First-principles data

PBEsol on r2SCAN geometries run on NbN (P-6m2), Os migration by the vacancy mechanism, on Nb's site, paired with a vacancy of Nb (remark: the same calculation in r2SCAN missed its lab check) finished: activation energy for diffusion with a frozen-in vacancy concentration = 2.33 eV
RPBE on r2SCAN geometries run on VN (P-6m2, no. 187), Au diffusion by exchange with a vacancy, on the N sublattice, in a pair with one N vacancy (remark: the same calculation in r2SCAN missed its lab check; an upper bound) finished: activation energy for diffusion with a frozen-in vacancy concentration = 2.26 eV